Q: What does rev-vdW-DF2 give for a bilayer van der Waals heterostructure of SnS₂ on H-MoTe₂ in the antiparallel AbA AcB configuration (anion positions in capital letters, lowest plane first, strained to remove the lattice mismatch) (remark: not checked against measurements; rough, as the gap is nearly or fully closed; sensitive to the choice of valence shells)?
A: The energy relative to AbA BaC stacking is 93.97 meV per unit cell and the interlayer spacing between the facing atomic planes is 3.876 Å.

Task: estimate the rev-vdW-DF2 in Quantum ESPRESSO on VASP's geometries result for an antiparallel bilayer of HfS2 on H-MoTe2 midway between AbA BaC and AbA CbA stacking (anion positions in capital letters, lowest plane first, strained to remove the lattice mismatch) (remark: not checked against measurements; rough, as the gap is nearly or fully closed; sensitive to the choice of valence shells).
Answer: energy relative to AbA BaC stacking 7.78 meV per unit cell

Q: What does rev-vdW-DF2 give for a bilayer van der Waals heterostructure of ZrS₂ on H-MoTe₂ in the antiparallel AbA AcB configuration (anion positions in capital letters, lowest plane first, strained to remove the lattice mismatch) (remark: not checked against measurements; rough, as the gap is nearly or fully closed; sensitive to the choice of valence shells)?
A: The energy relative to AbA BaC stacking is 69.29 meV per unit cell and the interlayer spacing between the facing atomic planes is 3.725 Å.